Calculated properties

Al₃AgTl₂Si₃O₁₂ (No. 143)
functional: Boltzmann equation in r²SCAN
mode-averaged phonon linewidth normalized by frequency at room temperature with the r2SCAN meta-GGA: 8.0 %

BaMn₂As₂ (barium manganese arsenide) (No. 139), temperature: 300
functional: Boltzmann equation in r²SCAN
mode-averaged phonon linewidth normalized by frequency at room temperature with the r2SCAN meta-GGA: 1.2 %
fraction of the phonon thermal conductivity carried by interband tunneling at room temperature (r2SCAN BTE): 1.93 %

MgEuSr₂Si₂O₈ (No. 14), temperature: 300
functional: Boltzmann equation in r²SCAN
mode-averaged phonon linewidth normalized by frequency at room temperature with the r2SCAN meta-GGA: 3.8 %
fraction of the phonon thermal conductivity carried by interband tunneling at room temperature (r2SCAN BTE): 44.71 %

MoTlF₄ (No. 14), temperature: 300
functional: Boltzmann equation in r²SCAN
mode-averaged phonon linewidth normalized by frequency at room temperature with the r2SCAN meta-GGA: 7.2 %
proportion of the phonon thermal conductivity due to interband tunnelling at room temperature in r2SCAN: 65 %

Co₂Sr₂Ba₃N₄ (No. 14), temperature: 300
functional: Boltzmann equation in r²SCAN
mode-averaged phonon linewidth normalized by frequency at room temperature with the r2SCAN meta-GGA: 5.9 %
proportion of the phonon thermal conductivity due to interband tunnelling at room temperature in r2SCAN: 35 %

BiLa₃O₃ (No. 15), temperature: 300
functional: Boltzmann equation in r²SCAN
mode-averaged phonon linewidth normalized by frequency at room temperature with the r2SCAN meta-GGA: 1.7 %

Co₅FeW₃Ti₃CaNa₂As₉ (No. 8), temperature: 300
functional: Boltzmann equation in r²SCAN
mode-averaged phonon linewidth normalized by frequency at room temperature with the r2SCAN meta-GGA: 0.7 %
fraction of the phonon thermal conductivity carried by interband tunneling at room temperature (r2SCAN BTE): 5.28 %

BaMnO₃ (barium manganese trioxide) (No. 62), temperature: 300
functional: Boltzmann equation in r²SCAN
mode-averaged phonon linewidth normalized by frequency at room temperature with the r2SCAN meta-GGA: 2.0 %
fraction of the phonon thermal conductivity carried by interband tunneling at room temperature (r2SCAN BTE): 4.09 %

Nb₃Ta₃Ce₂S₁₂ (No. 189), temperature: 300
functional: Boltzmann equation in r²SCAN
mode-averaged phonon linewidth normalized by frequency at room temperature with the r2SCAN meta-GGA: 0.4 %
fraction of the phonon thermal conductivity carried by interband tunneling at room temperature (r2SCAN BTE): 1.32 %

Cr₇Rb₆Te₁₀ (No. 38), temperature: 300
functional: Boltzmann equation in r²SCAN
mode-averaged phonon linewidth normalized by frequency at room temperature with the r2SCAN meta-GGA: 5.1 %
proportion of the phonon thermal conductivity due to interband tunnelling at room temperature in r2SCAN: 33 %

Cu₂TlRbGe₂S₆ (No. 103), temperature: 300
functional: Boltzmann equation in r²SCAN
mode-averaged phonon linewidth normalized by frequency at room temperature with the r2SCAN meta-GGA: 4.7 %
proportion of the phonon thermal conductivity due to interband tunnelling at room temperature in r2SCAN: 45 %

Tl₂GaTiAs₃O₁₂ (No. 9)
functional: Boltzmann equation in r²SCAN
mode-averaged phonon linewidth normalized by frequency at room temperature with the r2SCAN meta-GGA: 8.3 %

MnPaCSb (No. 129), temperature: 300
functional: Boltzmann equation in r²SCAN
mode-averaged phonon linewidth normalized by frequency at room temperature with the r2SCAN meta-GGA: 1.0 %
fraction of the phonon thermal conductivity carried by interband tunneling at room temperature (r2SCAN BTE): 1.02 %